{"compound": "HfMo2Ru4Si5", "space_group": "I4/mmm", "method": "PBEsol", "elastic constant C33 [GPa]": 390.1, "elastic constant C44 [GPa]": 93.95, "Poisson's ratio (Hill average)": 0.328, "longitudinal speed of sound in a polycrystal [km/s]": 6.359, "transverse speed of sound in a polycrystal [km/s]": 3.219, "elastic Debye temperature [K]": 451.8}
{"compound": "InGeGaTe3", "space_group": "I4mm", "system": "+1% biaxial strain in the (100) plane", "method": "PET-OMat-S (machine-learned potential)", "volume [Å³ per atom]": 29.2}
{"compound": "Sc2Si", "space_group": "P-3m1", "method": "rVV10", "lowest optical phonon at the zone centre (negative if imaginary) [cm⁻¹]": 172.2}
{"compound": "NbPt3", "space_group": "Pm-3m", "method": "PBEsol", "bulk modulus [GPa]": 279}
{"compound": "Cd2S2Se3Zn3", "space_group": "R3m", "method": "r2SCAN50", "calculated smallest direct gap [eV]": 4.317}
{"compound": "Hf3NZr", "space_group": "Pm-3m", "method": "LDA", "Poisson's ratio (Hill average)": 0.271, "longitudinal speed of sound in a polycrystal [km/s]": 4.840, "transverse speed of sound in a polycrystal [km/s]": 2.714, "elastic Debye temperature [K]": 347.8}
{"compound": "Ba2CuAu", "space_group": "R3m", "method": "TM", "remark": "doubtful: the cell isn't fully relaxed", "density of states within about 0.2 eV of the Fermi level [states/eV per atom]": 0.716, "mean Fermi velocity [10⁵ m/s]": 3.398}
{"compound": "GaInO4Zn", "space_group": "R3m", "method": "PBEsol", "volume [Å³ per atom]": 11.7}
{"compound": "O4Pb2Sn", "space_group": "P1", "method": "r2SCAN", "remark": "doubtful: it includes the strain energy of another functional's geometry", "formation energy [eV per atom]": -1.33}
{"compound": "GaAlNAs", "space_group": "P3m1", "system": "at 6 GPa", "method": "LDA", "volume [Å³ per atom]": 15.2}
{"compound": "C2N2NiSSe", "space_group": "Cm", "system": "+3% uniaxial strain along [010], other dimensions held", "method": "LDA", "largest spin moment on one atom [μB]": 1.236}
{"compound": "A15 AuV3", "system": "+2.4% biaxial strain in the (001) plane, other dimensions held", "method": "r2SCAN", "mean distance to the nearest neighbour [Å]": 2.506, "shortest distance from V to its first shell of neighbours [Å]": 2.420, "longest distance from V to its first shell of neighbours [Å]": 3.032}